{"formula": "PdNi3(110)", "sg": "No. 123", "case": "7.3 Å film", "xc": "PBEsol", "net magnetization [μ_B/atom]": 0.61}
{"formula": "IrCo4", "sg": "I4/mmm", "case": "(101) surface, 7.6 Å film", "xc": "HSE06", "net magnetization [μ_B/atom]": 1.84}
{"formula": "ZrVN2", "sg": "P4/mmm", "xc": "v2-sregTM", "net magnetization [μ_B/atom]": 0.48}
{"formula": "MnRh5In4", "sg": "No. 123", "xc": "HSE03", "net magnetization [μ_B/atom]": 0.49}
{"formula": "Sc2NiAs", "case": "(010) film, about 9 Å thick (on the ordered crystal's own axes), with Pd for the outermost Ni", "xc": "HSE06", "net magnetization [μ_B/atom]": 0.08}
{"formula": "MnFeAl2(110)", "sg": "No. 225", "case": "4.1 Å film", "xc": "PBEsol", "net magnetization [μ_B/atom]": 1.14}
{"formula": "MnIr4", "sg": "I4/m", "case": "(110) surface, 4.2 Å film", "xc": "PBEsol", "remark": "not the ground state", "net magnetization [μ_B/atom]": 0.63}
{"formula": "MgCo3Al2(110)", "sg": "No. 123", "case": "4.0 Å film", "xc": "PBEsol", "net magnetization [μ_B/atom]": 0.59}
{"formula": "Sc3Co2Zn", "sg": "P4/mmm", "case": "(101) surface, 5.9 Å film", "xc": "PBEsol", "net magnetization [μ_B/atom]": 0.13}
{"formula": "Hf6CuTe2", "case": "(10-10)-cut slab, about 13 Å thick (on the ordered crystal's own axes), with Zr for the outermost Hf", "xc": "PBEsol", "remark": "doubtful", "net magnetization [μ_B/atom]": 0.14}
{"formula": "MnCu2Ga", "sg": "No. 225", "xc": "r2SCAN", "net magnetization [μ_B/atom]": 0.96}
{"formula": "Fe3Co5Pt", "sg": "No. 44", "xc": "PBEsol", "net magnetization [μ_B/atom]": 1.77}
{"formula": "Sc4FeCo3(100)", "sg": "No. 139", "case": "4.3 Å film", "xc": "r2SCAN+rVV10", "net magnetization [μ_B/atom]": 0.35}
{"formula": "americium(III) chloride", "sg": "No. 176", "xc": "r2SCAN+SOC", "net magnetization [μ_B/atom]": 1.45}
{"formula": "BaMn2Bi2(101)", "sg": "No. 139", "case": "8.6 Å film", "xc": "HSE06", "remark": "not the ground state", "net magnetization [μ_B/atom]": 1.87}
{"formula": "inverse Heusler Mn2CoGe(110)", "sg": "No. 216", "case": "4.0 Å film", "xc": "r2SCAN", "remark": "doubtful: the run may have ended in a false, metastable or unconverged electronic or spin state", "net magnetization [μ_B/atom]": 2.24}